Q: What does r2SCAN give for neutral Zr on the Cu site (Zr_Cu) in Al3CuSi2Zr3 (space group P31m) (54-atom cell)?
A: The electronic DOS in a window of about ±0.4 eV centered on the Fermi energy is 0.474 states/eV per atom.

Task: estimate the HSE06 result for AlAu4Sn3Sr2 (space group P-4m2).
Answer: electronic DOS in a window of about ±0.4 eV centered on the Fermi energy 0.337 states/eV per atom

Task: estimate the PBEsol+SOC result for CoFeMn2Ni8 (space group P-31m).
Answer: electronic DOS in a window of about ±0.4 eV centered on the Fermi energy 1.236 states/eV per atom, largest atomic spin magnetic moment 2.842 μ_B and maximum absolute local orbital moment 0.054 μ_B

Task: estimate the r2SCAN result for IrMgP (space group P21/c).
Answer: electronic DOS in a window of about ±0.4 eV centered on the Fermi energy 0.195 states/eV per atom

Q: What does r2SCAN+rVV10 give for Pb on the Ag site (Pb_Ag) in AgAl3Ba2Zn4 (space group P-4m2) (1 in 4)?
A: The electronic DOS in a window of about ±0.4 eV centered on the Fermi energy is 0.480 states/eV per atom.

Task: estimate the TM result for Cr on the W site (Cr_W) in C14 Be2W (1 in 12).
Answer: electronic DOS in a window of about ±0.4 eV centered on the Fermi energy 0.248 states/eV per atom

Task: estimate the HSEsol result for neutral In on the Au site (In_Au) in Au3In4 (space group I-43d) (28-atom cell).
Answer: electronic DOS in a window of about ±0.4 eV centered on the Fermi energy 0.299 states/eV per atom

Q: What does HSE06 give for Mg on the Si site (Mg_Si) in fluorite-type nickel disilicide (1 in 32) (remark: doubtful)?
A: The electronic DOS in a window of about ±0.4 eV centered on the Fermi energy is 0.230 states/eV per atom.